DFT results

When Zr substituting for Hf in Heusler HfNi2Al (Fm-3m) (1 in 8) is calculated with MS0 (remark: doubtful: it includes the strain energy of another functional's geometry), the substitution energy is 0.1 eV. We ran DFT (r2SCAN) on Li at the Mo position (LiMo) in molybdenum diphosphide (Cmc2_1, #36) (1 in 12) and found that its lattice constant a is 3.146 Å, its lattice constant b is 11.26 Å, its lattice constant c is 5.018 Å, its mean distance from the doped site to its 7 nearest neighbours is 2.532 Å and its change in volume per atom is 0.382 %. We ran r²SCAN+D3(BJ)-ATM on Pd6Zn2B (Fm-3m) and found that its volume is 14 Å³ per atom. When Co8B3C (C2/m, #12) is calculated with DFT-PBEsol, the density of states within about 0.4 eV of the Fermi level is 1.106 states/eV per atom and the highest zone-centre vibration of the computed cell is 761.1 cm⁻¹. When H substituting for O (site 3 of 3) in Ta2Cr2O11 (R-3m) (1 in 22) is calculated with DSH (remark: doubtful), the calculated widest gap near the Fermi level is 3.334 eV. We ran DFT-PBEsol on the (11-20) facet of RbNaHg2Br6 (R-3, #148) (10.7 Å film) (remark: doubtful: the cells may differ in a second way, such as a distortion that only some of them made, so their differences needn't come from the stated change) and found that its ionization potential is 6.7 eV. When As at the Te position (AsTe) (site 2 of 2) in Cd5SeTe4 (I-4m2, #119) (1 in 12) is calculated with DFT (r2SCAN), the lattice constant a is 4.542 Å, the lattice constant c is 32.34 Å, the mean distance from the doped site to its 4 nearest neighbours is 2.598 Å and the change in volume per atom is -1.561 %. We ran DFT-PBEsol on Mn at the Fe position (MnFe) in Mg2FeTaO6 (R3, #146) (1 in 4) (remark: not the ground state; doubtful: the moment doesn't fit the electron count, so bands are partly filled on this k-mesh) and found that its net spin moment of the cell is 18.83 μB and its largest spin moment on one atom is 3.799 μB. We ran optPBE-vdW on Li at the Ti position (LiTi) (7-fold site) in Ti5Te4 (I4/m, #87) (1 in 15) and found that its substitution energy is 0.0 eV. When neutral interstitial N (N(i)) in Ti6CuZn (P4/mmm, #123) (32-atom cell, from the pure elements) is calculated with PET-OMat-S (machine-learned potential), the formation energy is -2.4 eV. When the (100) surface of Ca2NbN3 (C2/c) (9.2 Å film) is calculated with hybrid DFT (HSE06), the electron affinity is 2.5 eV. We ran hybrid DFT (HSE06) on the (110) facet of KIn2ClBr2 (I4/mmm, #139) (9.6 Å film) and found that its electron affinity is 2.3 eV. We ran DD-RSH-CAM on Mg at the In position (MgIn) in cubic spinel cadmium indate (6.25% Mg) and found that its calculated widest gap near the Fermi level is 2.082 eV, its calculated gap between filled and empty levels is 1.343 eV, its net spin moment of the cell is 1 μB and its largest spin moment on one atom is 0.153 μB. When lithium orthoniobate (C2/m, #12) is calculated with HSE03, the calculated band gap is 3.5 eV. When Al at the Pb position (AlPb) (site 2 of 2) in Pb3Sn2HgSe6 (P-1, #2) (1 in 9) is calculated with hybrid DFT (HSE06), the density of states within about 0.4 eV of the Fermi level is 0.141 states/eV per atom. When Co2Pd3Ni (P3m1, #156) is calculated with EAM (force field), the elastic constant C44 is 46.02 GPa, the Poisson's ratio (Hill average) is 0.358, the longitudinal speed of sound in a polycrystal is 4.859 km/s, the transverse speed of sound in a polycrystal is 2.286 km/s and the elastic Debye temperature is 324.4 K. We ran DFT-PBEsol on TaNbSnO6 (Cm, #8) (remark: doubtful: the cell and its end members may not have kept one structure) and found that its energy of mixing from Ta2SnO6 and Nb2SnO6 in the C2/m structure is -3.726 meV/atom. We ran hybrid DFT (HSE06) on a (100)-oriented slab of RbIn4I5 (about 11 Å thick ({310} on the underlying cubic axes), with Li for the outermost In) and found that its calculated smallest direct gap is 2.608 eV. We ran DFT (r2SCAN) on Sc3Pd2PtSn3 (P-6, #174) and found that its volume is 20 Å³ per atom. When Cu2HgSnSTe3 (Cm) is calculated with DFT (r2SCAN), the volume is 28 Å³ per atom. When the (110) facet of NbRhCuIn (F-43m, #216) (6.7 Å film) is calculated with DFT (r2SCAN), the work function is 4.5 eV. When a (001)-oriented slab of ZrTa8Nb2 (about 7 Å thick (on the ordered crystal's own axes)) is calculated with DFT (r2SCAN), the density of states within about 0.2 eV of the Fermi level is 1.030 states/eV per atom. When NbSeBr3 (P2/c, #13) is calculated with r²SCAN+D3(BJ), the lattice constant a is 6.620 Å, the lattice constant b is 6.936 Å and the lattice constant c is 12.55 Å. We ran DFT (LDA) on the (010) facet of Ga3AlSeTe5 (Cm, #8) (4.1 Å film) (remark: doubtful: it includes the strain energy of another functional's geometry) and found that its surface energy is 0.3 J/m².